DFT results

According to hybrid DFT (HSE06), a (010)-oriented surface of ordered In0.8Al0.2N (Cm) (film 3.4 angstroms in thickness) (remark: doubtful: the cells may differ in a second way, such as a distortion that only some of them made, so their differences needn't come from the stated change) has an electron affinity of 3.62 eV.

At the DFT (r2SCAN) level, a two-dimensional structure of ordered HfS1.75Se0.25 shows an electron affinity of 5.11 eV.